Computed values

| compound | symmetry | system | theory | remark | result |
|---|---|---|---|---|---|
| stannite Cu2ZnGeS4 | I-42m | V substituting for Zn, 1 in 4 | r2SCAN | - | cell parameter a 5.303 Å; length of lattice vector c 10.60 Å; ⟨d⟩ from the doped site to its 4 NNs 2.306 Å; relative variation of the volume per atom 0.659 % |
| MgHf2Pt4Zn | R-3m | (10-10) surface, 5.2 Å film | r2SCAN | doubtful | mean density of states in a window of roughly ±0.2 eV centred on E<sub>F</sub> 0.423 states/eV per atom |
| Ba2VN3 | Cmcm | neutral V vacancy, 36-atom cell | r2SCAN | - | average outward movement of the atoms coordinating the defect site 0.342 Å; greatest distance moved by any host atom 0.523 Å |
| CoPtCu<sub>4</sub>Al | Pm | - | PBEsol | - | avg. distance from Pt to its 12 NNs 2.619 Å; avg. distance from Co to its 12 NNs 2.613 Å |
| AgBr3 | R-3m | (11-20) surface, 6.3 Å film | r2SCAN | - | E<sub>vac</sub> − E<sub>CBM</sub> 5.50 eV |
| Ni<sub>3</sub>Fe(100) | P4/nmm | thickness t = 6.1 Å | HSE06 | - | mean density of states in a window of roughly ±0.2 eV centred on E<sub>F</sub> 0.296 states/eV per atom; spin polarization near the Fermi level -29.50 %; largest single-site spin moment (m<sub>max</sub>) 3.266 Bohr magnetons |
| Rb3LaCl6 | R-3 | Hf substituting for La, 1 in 4 | PBEsol | - | total magnetic moment per cell 1 Bohr magnetons; largest single-site spin moment (m<sub>max</sub>) 0.513 Bohr magnetons |
| BaSrCa2Pt | P4/mmm | neutral Ca-on-Ba antisite, 30-atom cell | r2SCAN | - | average outward movement of the atoms coordinating the defect site -0.082 Å; greatest distance moved by any host atom 0.099 Å |